Calculated properties

Task: estimate the HSE06 ΔSCF on r²SCAN+rVV10 geometries result for an N atom (bonded to 2 C and Hf, and to Hf of the surface; one of 2 alike) of intact adsorbed Hf(NMe2)4 on amorphous HfO₂ surface at a coverage of 6.7 F atoms per nm² (adsorbate coverage of 0.84 per nm²) (remark: its lab check passed, but had no case like this; one small patch, and a learned potential made the glass; the surface is metastable, as it has a lower form).
Answer: core-level N 1s binding energy (from the vacuum level of the adsorbate-free surface, calibrated to one measured line) 404.21 eV

Q: What does PBEsol on HSE06 geometries give for a defect pair of cadmium replacing gallium and oxygen replacing phosphorus in zinc-blende GaP (F4̄3m) (charge -1, spin 1/2, about C3v symmetry, nucleus: Ga with 4 P at 2.36 to 2.37 Å, 7.9 Å from the atom with the most spin, mean of 6 alike) (remark: this charge is never the stable one; probably depends on the cell's size; rough, as it's sensitive to the k-mesh; the isotropic part lacks core polarization)?
A: The isotropic ⁶⁹Ga hyperfine coupling a is 49.9 MHz and the axial ⁶⁹Ga hyperfine coupling b (A∥ = a + 2b) is 0.94 MHz.

Task: estimate the r²SCAN+rVV10 result for the reaction Mg* + 2 F* + 2 iPrOH(g) → Mg vacancy + Mg(OiPr)2(g) + 2 HF(g) at a top Mg atom (originally bonded to 5 F) on MgF₂(110) surface (surface unit cell of 1.58 nm²) (remark: this method missed its lab check on which materials etch).
Answer: overall reaction energy per atom removed 7.54 eV

Q: What does rev-vdW-DF2 give for N_i below the Mo/Si-terminated tetragonal MoSi₂(110) surface (subsurface interstitial) (least tightly bound of 5 adsorbed N per cell (9.3 per nm²), incorporated at its most favorable site 2.15 to 4.3 Å into the slab, with the others kept on the surface) (remark: the layer reconstructs the surface, and other reconstructions may be lower)?
A: The vibrational frequency of N in the fixed host (lowest of three modes) is 454 cm⁻¹, the vibrational frequency of N in the fixed host (middle of three modes) is 559 cm⁻¹ and the vibrational frequency of N in the fixed host (highest of three modes) is 686 cm⁻¹.

Task: estimate the r2SCAN result for Pd at the Σ5 (001) twist grain boundary in fcc Cu (most stable site, one solute atom per 0.64 nm²).
Answer: shortest Pd-Cu distance from the solute 2.64 Å, Bader charge of the Pd solute -0.36 e and Voronoi volume of the Pd solute 13.5 Å³

Task: estimate the HSE06 on r²SCAN geometries result for Sn_Ga-doped α-Ga₂O₃ (R-3c) at 6.25% Ga-site occupancy (2.6×10^21 cm^-3) (periodic neutral impurities, r2SCAN lattice of the undoped host, spin-orbit coupling neglected) (remark: this method missed its lab check).
Answer: optical effective mass along c (undoped host with as many electrons in rigid bands) 0.538 m_e and optical effective mass perpendicular to c (undoped host with as many electrons in rigid bands) 0.501 m_e

Q: What does r2SCAN give for an O atom (bonded to 4 In; 3.32 Å from the defect) at two interstitial H from a split H2 (charge 0; as one H on metal and a hydroxyl; the metals nearest to either H are In at 1.7 Å, Zn at 2.5 Å, Ga at 2.6 Å, In at 2.6 Å and Ga at 3.0 Å) in amorphous InGaZnO_x (In/Ga/Zn molar ratio 2/1/1) (remark: such values missed their lab check; a learned potential made the glass; the structure isn't a minimum in HSE06)?
A: The quadrupole coupling C_Q of ¹⁷O is 1.99 MHz and the field-gradient asymmetry η is 0.65.

Task: estimate the r2SCAN result for an O atom (bonded to 1 In and 2 Ga; to 1 In, 2 Ga and 1 Zn without the defect; 3.04 Å from the defect) at interstitial H (charge -1; as a hydroxyl; nearest metals Zn at 2.3 Å, Zn at 2.4 Å, In at 2.6 Å, Ga at 2.6 Å and Ga at 2.7 Å) in amorphous InGaZnO_x (In/Ga/Zn molar ratio 2/3/1) (remark: such values missed their lab check; a learned potential made the glass; metals trap two of the electrons, and in HSE06 such forms are almost never as stable as charge +1; includes a lasting rearrangement of the glass).
Answer: quadrupole coupling C_Q of ¹⁷O 3.36 MHz and field-gradient asymmetry η 0.31

Task: estimate the r²SCAN+rVV10 result for the reaction Al-O + H2O → Al-OH + H-O of one molecule with one Al-O bond in amorphous-phase LaAlO₃ (at one 1.73 Å bond picked as typical, with the attacked Al bonded to 4 O, and the leaving O to 2 Al and 2 La at angles of 84°, 118° and 131° to the bond, with the molecule beside it, before it reacts) (remark: a learned potential made the glass; other bonds change too).
Answer: distance from the attacked Al to the leaving O 1.75 Å, distance from the attacked Al to the molecule's O 3.19 Å, distance from the molecule's O to the transferred H 1.00 Å and distance from the leaving O to the transferred H 1.60 Å

Q: What does a mean-field microkinetic model on rev-vdW-DF2 (worse than guessing on published processes) give for thermal ALD of CuAl2 on Al/Cu-terminated θ-CuAl2(101) from Cu(hfac)(cod), then AlCl3, then H2 (doses: 10 Pa for 2 s then 100 Pa for 10 s then 100 Pa for 10 s, with 5 s purges, cod: 1,5-cyclooctadiene, hfac: hexafluoroacetylacetonate) (remark: this model missed its lab check; the precursor already loosens a ligand as it lands; the model has no sink for the precursor's carbon, so any that stays limits growth; saturation is unsure, as dense layers rebuild the surface; no growth of CuAl2, with solid C favoured; that may be false, as this functional puts deposition too far uphill)?
A: The net Al growth per cycle (300 °C) is 0.00 atoms/nm² and the net Cu growth per cycle (300 °C) is 0.0085 atoms/nm².

Q: What does r²SCAN on r²SCAN+rVV10 geometries give for the reaction Si-N + H2 → Si-H + H-N of one molecule with one Si-N bond in amorphous-phase Si₄O₅N₂ (lowest value found among bonds of this type) (remark: the same calculation in r2SCAN+rVV10 missed its lab check on reaction energies; a learned potential made the glass)?
A: The reaction energy (from the free gas and the empty glass, negative if favourable) is -1.45 eV.

Q: What does ωB97M-V/SMD//B3LYP-D4 with 12 explicit outer waters give for aqueous [CrF3(H2O)2]⁻ (square pyramidal, quintet)?
A: The total intrinsic atomic orbital charge on the outer waters is -0.20 e.

Q: What does rev-vdW-DF2 give for an ordered monolayer of the phosphonic acid C7H9O3P (R-PO(OH)2 → RPO3H* + H*, R = benzyl, H* on a surface anion) on clean AlN(101̄0) surface (4.32 molecules/nm², 2 per cell) (remark: this kind of calculation missed its lab check; such tilts were far too large; protons moved, so the layer isn't quite the equation's product; the molecules pull a cation off the surface, and may etch it)?
A: The mean tilt of the tails from the surface normal is 29.5 degrees.

Q: What does HSE06 give for iridium replacing aluminum in ordered In₀.₂₅Al₀.₇₅P (P4̄3m) (ordered structure, atoms exchanged with the bulk elements) (remark: a hybrid suits this metal reservoir poorly; not checked against measurements)?
A: The formation energy with Fermi level in mid gap is 2.48 eV, the most stable charge with Fermi level in mid gap is 0.00 e, the formation energy with Fermi level at valence band top (charge +2) is 1.42 eV, the formation energy with Fermi level at valence band top (charge +1) is 1.66 eV, the formation energy with Fermi level at valence band top (charge 0) is 2.48 eV and the formation energy with Fermi level at valence band top (charge -1) is 4.08 eV.

Task: estimate the ωB97M-V//ωB97X-D3(BJ) result for the vapor-phase conversion of GeH₄ and SiH₂I₂ into GeH₃I and SiH₃I by exchange of ligands (remark: not checked against measurements).
Answer: activation enthalpy at 298 K (from separated reactants, singlet path) 175.5 kJ/mol

Q: What does r2SCAN give for a Zn atom (bonded to 4 O; 3.45 Å from the defect) at an O vacancy (charge +2; the missing O was bonded to 4 Zn; nearest metals Zn at 1.9 Å, Zn at 1.9 Å, Zn at 2.1 Å, Zn at 2.3 Å and Zn at 3.4 Å) in non-crystalline In-Zn oxide of metal composition In:Zn = 1:5 (remark: such values missed their lab check; a learned potential made the glass; includes a lasting rearrangement of the glass)?
A: The quadrupole coupling C_Q of ⁶⁷Zn is -23.6 MHz and the field-gradient asymmetry η is 0.89.